## Ti4Mn3Pt (Pmmm)
DFT (r2SCAN) results
magnetization M: 0.11 Bohr magnetons per atom

## Nb3Mo2Ru (P-3m1)
DFT (r2SCAN) results
magnetization M: 0.00 Bohr magnetons per atom

## CeIrAl4Si2 (P4/mmm)
DFT (r2SCAN) results
remark: the magnetic order is undecided
magnetization M: 0.00 Bohr magnetons per atom

## Ti2Pd2Au (Cmcm)
DFT (PBEsol) results
magnetization M: 0.00 Bohr magnetons per atom

## CuSc2Se4 (Fd-3m)
r²SCAN+rVV10 results
magnetization M: 0.00 Bohr magnetons per atom

## Er2Ni2Sn (P4/mbm)
DFT (r2SCAN) results
remark: 4f moments left out
magnetization M: 0.00 Bohr magnetons per atom

## CaAl2O4 (P21/m)
DFT (PBEsol) results
magnetization M: 0.00 Bohr magnetons per atom

## Fe8Ga (I4/mmm)
OFR2 results
magnetization M: 1.98 Bohr magnetons per atom

## CaCoTi(AsO4)3 (R3c)
r²SCAN+U results
magnetization M: 0.00 Bohr magnetons per atom

## Zr6GaC4 (Cmcm)
DFT (r2SCAN) results
remark: the magnetic order is undecided
magnetization M: 0.03 Bohr magnetons per atom

## V4SiC2 (Cmcm)
DFT (r2SCAN) results
magnetization M: 0.00 Bohr magnetons per atom

## Ba2FeReO6 (Fm-3m)
DFT (r2SCAN) results
magnetization M: 0.30 Bohr magnetons per atom
experiment: saturation moment per atom = 0.302 μB (double perovskite, polycrystal, at 6 T, low temperature, SQUID magnetometry)